formula, space group, case, method, remark, result
rhombohedral In7N2P4As, "R3m, #160", -, PBEsol, -, volume 23 Å³/atom
monoclinic PtAu2, "C2/m, #12", +1.2% uniaxial strain along [100], r2SCAN, -, lowest optical phonon at the zone centre (negative if imaginary) 71.91 cm⁻¹
hexagonal HfTiPd4Al2, "P-6m2, #187", -, BEEF-vdW, -, energy of formation -0.7 eV/atom
orthorhombic GaAlN2, "Pmn2_1, #31", -4.5% biaxial strain in the (001) plane, r2SCAN, -, volume 10 Å³/atom
orthorhombic Ba2Sc2Ag2Te5Se, "Amm2, #38", -, r²SCAN+D3(BJ)-ATM, -, mean electron mass 0.63 m_e
PtB, P63/mmc, -, revTPSS, -, density of states within about 0.2 eV of the Fermi level 0.491 states/eV per atom; mean Fermi velocity 5.410 10⁵ m/s
tetragonal Rb2MnI4, "I4/mmm, #139", -, PBEsol+DMFT, -, largest lasting moment of a d shell in the paramagnet 4.860 μB; largest instantaneous moment of a d shell 4.874 μB
monoclinic Ni4LiCu, "P2/m, #10", -, PBEsol, -, net moment 0.3 μB/atom
cubic K2LiYI6, "Fm-3m, #225", -, SevenNet-0 (machine-learned potential), without LO-TO splitting, top optical phonon 161 cm-1
orthorhombic VWN, "Imma, #74", -, HSE06, -, volume 11 Å³/atom
tetragonal YScO2H2, "P-4m2, #115", -, MACE-MPA-0 (machine-learned potential), -, bulk modulus 153 GPa
tetragonal TaNbCu3Ti3, "P4mm, #99", -, PBEsol, without LO-TO splitting, top optical phonon 290 cm-1
rhombohedral Ru2CoAl4, "R-3m, #166", -1% uniaxial strain along [11-20], PET-OMat-S (machine-learned potential), -, "energy relative to the unstrained cell 0.752 meV/atom; uniaxial stress, positive in tension -1.646 GPa"
monoclinic ZnCd2HgS3Se, "Pm, #6", -, r²SCAN+SOC, -, hole mass (harmonic mean over directions) 0.260 m_e; energy of mixing from Cd3HgS3Se and Zn3HgS3Se in the Amm2 structure 16.40 meV/atom
hexagonal TaAuAl, "P-62m, #189", -, r²SCAN+rVV10, -, volume 17 Å³/atom
rhombohedral Ti3MoCN3, "R3m, #160", -, PBEsol, -, density 6.382 g/cm³; mean distance to the nearest neighbour 2.101 Å; lattice constant a 2.992 Å; lattice constant c 29.57 Å; mean distance from the Mo site to its 6 nearest neighbours 2.166 Å